Simulation summary

Task: estimate the PBEsol result for Pb2TiReO6 in #225 (on the lattice of Ca2TiReO6).
Answer: mean nearest-neighbor separation 2.097 Å and average distance from the Pb site to its 12 nearest neighbors 2.743 Å

Q: What does r²SCAN give for a free-standing 2D crystal of bismuth(III) sulfide (Bi2S3) (+2% biaxial strain in its plane)?
A: The mean nearest-neighbor separation is 2.645 Å, the thickness between the outermost atoms is 6.112 Å, the minimum first-shell coordination distance d_min of Bi is 2.582 Å and the longest Bi–X distance (X = first-shell neighbor) is 3.008 Å.

Q: What does PBE give for In3AlP2As2 in #160 (on the lattice of Ga3AlP2As2)?
A: The mean nearest-neighbor separation is 2.404 Å and the average distance from the In site to its 4 nearest neighbors is 2.458 Å.

Task: estimate the PBEsol result for Ga3PAs2 in #44 (+2.25% shear strain between [010] and [100]).
Answer: mean nearest-neighbor separation 2.388 Å, minimum first-shell coordination distance d_min of As 2.439 Å and longest As–X distance (X = first-shell neighbor) 2.450 Å

Task: estimate the PBEsol result for Co2TiAg in Pmm2 (on the lattice of Co2NiAg).
Answer: mean nearest-neighbor separation 2.531 Å and average distance from the Ti site to its 12 nearest neighbors 2.565 Å

Q: What does PBE give for a free-standing 2D crystal of Mo2ReS3Se3 (+1% biaxial strain in its plane)?
A: The mean nearest-neighbor separation is 2.445 Å, the thickness between the outermost atoms is 3.359 Å, the minimum first-shell coordination distance d_min of Re is 2.409 Å and the longest Re–X distance (X = first-shell neighbor) is 2.545 Å.

Q: What does r²SCAN give for PbNbO3 in #221 (on the lattice of PbTiO3)?
A: The mean nearest-neighbor separation is 2.133 Å and the average distance from the Nb site to its 6 nearest neighbors is 1.970 Å.

Task: estimate the PBEsol result for Y2Sc3N5 in C2/m (+1.5% biaxial strain in the (001) plane, other dimensions held).
Answer: mean nearest-neighbor separation 2.267 Å, minimum first-shell coordination distance d_min of Y 2.322 Å and longest Y–X distance (X = first-shell neighbor) 2.417 Å

Task: estimate the PBE+D3(BJ) result for TaWS3Se in #156 (+2% biaxial strain in the (0001) plane, other dimensions held).
Answer: mean nearest-neighbor separation 2.473 Å, minimum first-shell coordination distance d_min of Ta 2.456 Å and longest Ta–X distance (X = first-shell neighbor) 2.589 Å

Task: estimate the rVV10 result for Mn2PBr in #156 (on the lattice of Mn2PI).
Answer: mean nearest-neighbor separation 2.398 Å and average distance from the Br site to its 3 nearest neighbors 2.658 Å

Task: estimate the rev-vdW-DF2 result for ScBN2 in #187 (on the lattice of AlBN2).
Answer: mean nearest-neighbor separation 1.665 Å and average distance from the Sc site to its 3 nearest neighbors 1.665 Å

Task: estimate the LDA result for Ti3Co3GeSi2 in P-6 (+2.4% uniaxial strain along [1-100], other dimensions held).
Answer: mean nearest-neighbor separation 2.390 Å, minimum first-shell coordination distance d_min of Si 2.298 Å and longest Si–X distance (X = first-shell neighbor) 2.586 Å

Q: What does PBE+D3(BJ) give for 1T-hafnium diselenide (+1.6% uniaxial strain along [11-20], other dimensions held)?
A: The mean nearest-neighbor separation is 2.665 Å, the minimum first-shell coordination distance d_min of Hf is 2.665 Å and the longest Hf–X distance (X = first-shell neighbor) is 2.677 Å.

Task: estimate the PBEsol result for LiNbO2S in #9 (+2.25% biaxial strain in the (001) plane, other dimensions held).
Answer: mean nearest-neighbor separation 2.015 Å, minimum first-shell coordination distance d_min of Nb 1.837 Å and longest Nb–X distance (X = first-shell neighbor) 2.222 Å

Q: What does PBE give for tantala (Ta2O5) in #65 (+2.25% biaxial strain in the (001) plane, other dimensions held)?
A: The mean nearest-neighbor separation is 1.977 Å, the minimum first-shell coordination distance d_min of O is 1.946 Å and the longest O–X distance (X = first-shell neighbor) is 2.282 Å.

Q: What does PBE give for Ga2AsSb in #115 (on the lattice of In2AsSb)?
A: The mean nearest-neighbor separation is 2.752 Å and the average distance from the Ga site to its 4 nearest neighbors is 2.779 Å.